Simulation summary

narsarsukite (TiNa2Si4O11) was studied in r2SCAN, where its Vzz(Na) equals 1.20 ×10²¹ V/m², its quadrupole asymmetry parameter for sodium equals 0.28, its Na quadrupolar coupling magnitude equals 3.01 MHz, its highest NQR transition frequency for Na equals 1.52 MHz, its Vzz(Ti) equals -4.78 ×10²¹ V/m² and its quadrupole asymmetry parameter for titanium equals 0.00.

FeSb2O3Br2 [P-1] was studied in r2SCAN+U+rVV10, where its Vzz(Fe) equals 16.3 ×10²¹ V/m² and its quadrupole asymmetry parameter for iron equals 0.32.

Within r2SCAN, Al3AgTa2 [P63/mmc] is found to have a Vzz(Ta) of -14.8 ×10²¹ V/m², a quadrupole asymmetry parameter for tantalum of 0.00, a Ta quadrupolar coupling magnitude of 1138 MHz, a highest NQR transition frequency for Ta of 244 MHz, a Vzz(Ag) of 5.29 ×10²¹ V/m² and a quadrupole asymmetry parameter for silver of 0.00.

NiCuTe4 [C2/m] was studied in r2SCAN, where its Vzz(Cu) equals -1.87 ×10²¹ V/m², its quadrupole asymmetry parameter for copper equals 0.20, its Cu quadrupolar coupling magnitude equals 9.95 MHz, its highest NQR transition frequency for Cu equals 5.01 MHz, its Vzz(Ni) equals -0.51 ×10²¹ V/m² and its quadrupole asymmetry parameter for nickel equals 0.02.